DFT results

Within r²SCAN+rVV10, HfCl<sub>4</sub> on F-terminated Si(111), all top-layer Si dangling bonds capped by F (molecular adsorbate, areal density 0.87 nm⁻²) (remark: an idealized termination; at best metastable, as a reacted form is lower in r2SCAN+rVV10) is found to have a q<sub>ads</sub> (Bader, net) of 0.04 e and an adsorbate-induced shift of the vacuum level of 0.15 eV.
SiMe3(NMe2) adsorbed on amorphous HfO2 with 6.7 OH per nm² (molecular adsorbate, areal density 0.84 nm⁻²) was studied in r²SCAN+rVV10 (remark: one small patch, and a learned potential made the glass), where its q<sub>ads</sub> (Bader, net) equals 0.02 e and its adsorbate-induced shift of the vacuum level equals -0.34 eV.
CH<sub>3</sub>N(C)CH<sub>2</sub>C adsorbed on the Al/Co-terminated CoAl(110) surface was studied in rev-vdW-DF2, where its total net Bader charge summed over the adsorbate atoms equals -1.36 e, its adsorbate-induced work function change, one adsorbate per 0.91 nm² equals -1.17 eV and its ω<sub>max</sub> of the adsorbate (harmonic) equals 3043 cm^-1.
Within rev-vdW-DF2, MoI adsorbed on the Mo (110) facet (remark: some starts fell apart, so it may be short-lived) is found to have a total net Bader charge summed over the adsorbate atoms of -0.45 e, an adsorbate-induced work function change, one adsorbate per 1.12 nm² of -0.50 eV and an ω<sub>max</sub> of the adsorbate (harmonic) of 231 cm^-1.
NH<sub>2</sub>(ads) on CH-precovered Ru(0001) with a CH areal density of 9.8 × 10^14 cm⁻² (slab area 1.02 × 10⁻¹⁴ cm² per cell) was studied in rev-vdW-DF2, where its total net Bader charge summed over the adsorbate atoms equals -0.31 e, its change in surface work function after adsorption equals -0.28 eV and its ω<sub>max</sub> of the adsorbate (harmonic) equals 3404 cm^-1.
CoO(tmeda) adsorbed on Co(0001) (tmeda: tetramethylethylenediamine) was studied in rev-vdW-DF2, where its total net Bader charge summed over the adsorbate atoms equals -0.28 e, its adsorbate-induced work function change, one adsorbate per 1.33 nm² equals -1.76 eV and its ω<sub>max</sub> of the adsorbate (harmonic) equals 3030 cm^-1.
Within r²SCAN+rVV10, Zr(MeCp)2Me(OMe) adsorbed on α-cristobalite SiO2(101) with 4.9 single silanols per nm² (molecular adsorbate, areal density 0.61 nm⁻²) is found to have a q<sub>ads</sub> (Bader, net) of 0.08 e and an adsorbate-induced shift of the vacuum level of -0.50 eV.
Within rev-vdW-DF2, Si(CH<sub>3</sub>)<sub>3</sub> on Al-terminated θ-CuAl<sub>2</sub>(001) is found to have a total net Bader charge summed over the adsorbate atoms of -0.51 e, an adsorbate-induced work function change, one adsorbate per 1.46 nm² of -0.01 eV and an ω<sub>max</sub> of the adsorbate (harmonic) of 3000 cm^-1.
Within r²SCAN+rVV10, Si<sub>2</sub>H<sub>6</sub> adsorbate on a bare germanium (100) substrate, p(2×2) buckled-dimer surface (molecular adsorbate, areal density 0.78 nm⁻²) (remark: at best metastable, as a reacted form is lower in r2SCAN+rVV10; some Bader basins are ill defined) is found to have a q<sub>ads</sub> (Bader, net) of 0.02 e.
CHCHCCHCHC adsorbed on the Ni (111) facet was studied in rev-vdW-DF2, where its total net Bader charge summed over the adsorbate atoms equals -1.11 e, its adsorbate-induced work function change, one adsorbate per 0.85 nm² equals -0.79 eV and its ω<sub>max</sub> of the adsorbate (harmonic) equals 3002 cm^-1.
Within rev-vdW-DF2, CHCHO adsorbed on the Ir (111) facet is found to have a total net Bader charge summed over the adsorbate atoms of -0.39 e, an adsorbate-induced work function change, one adsorbate per 1.03 nm² of -0.59 eV and an ω<sub>max</sub> of the adsorbate (harmonic) of 2987 cm^-1.
ZrCp(NMe2)3 adsorbed on amorphous Al2O3 with 7.2 OH per nm² (coverage 0.45 per nm², intact) was studied in r²SCAN+rVV10 (remark: one small patch, and a learned potential made the glass; the surface is metastable, as it has a lower form; at best metastable, as a reacted form is lower in r2SCAN+rVV10; a bond of the surface opens), where its q<sub>ads</sub> (Bader, net) equals 0.06 e and its adsorbate-induced shift of the vacuum level equals -0.66 eV.
CH<sub>3</sub>C adsorbed on the (111) facet of CoSi<sub>2</sub> with Si as the terminating layer was studied in rev-vdW-DF2, where its total net Bader charge summed over the adsorbate atoms equals -0.77 e, its adsorbate-induced work function change, one adsorbate per 1.12 nm² equals -0.54 eV and its ω<sub>max</sub> of the adsorbate (harmonic) equals 2979 cm^-1.
SiH3 adsorbed on Si-terminated C54-TiSi2(111) precovered with 3.7 N(CH3)2 per nm² (1.36 nm² cell) was studied in rev-vdW-DF2, where its total net Bader charge summed over the adsorbate atoms equals -0.36 e, its change in surface work function after adsorption equals 0.13 eV and its ω<sub>max</sub> of the adsorbate (harmonic) equals 2104 cm^-1.
Within rev-vdW-DF2, SiH<sub>2</sub> adsorbed at the (011) face of IrSi with Si termination (axis convention b < a < c) (remark: some starts fell apart, so it may be short-lived) is found to have a total net Bader charge summed over the adsorbate atoms of 0.75 e, an adsorbate-induced work function change, one adsorbate per 1.57 nm² of -0.06 eV and an ω<sub>max</sub> of the adsorbate (harmonic) of 2118 cm^-1.
CH3NC(CH3)NC adsorbed on Co/Si-terminated CoSi(100) was studied in rev-vdW-DF2, where its total net Bader charge summed over the adsorbate atoms equals -0.29 e, its adsorbate-induced work function change, one adsorbate per 1.17 nm² equals -0.96 eV and its ω<sub>max</sub> of the adsorbate (harmonic) equals 3065 cm^-1.